Calculated properties

r2SCAN + SOC gives sodium lithium rhodium chloride (NaLi₂RhCl₆) (space group R3) a spin splitting of the valence band of 7 meV, a valence-band spin-splitting strength αv of 0.06 eV Å and a conduction-electron spin splitting of 2 meV.